Compound, Functional, Remark, "Shortest interfacial Al–Ru bond, adsorbate Al to surface Ru [Å]", Shortest adsorbate-surface Al-Al bond length [Å], "Shortest interfacial C–Ru bond, adsorbate C to surface Ru [Å]", "Shortest interfacial Cl–Ru bond, adsorbate Cl to surface Ru [Å]", Maximum Al–C bond distance in the adsorbate [Å], Length of the Al–H bond in the adsorbed state [Å]
Al(CH3)2Cl adsorbed on Al/Ru-terminated RuAl(110), rev-vdW-DF2, "some starts fell apart, so it may be short-lived", 2.51, 2.71, 2.36, 2.57, 2.13, 2.02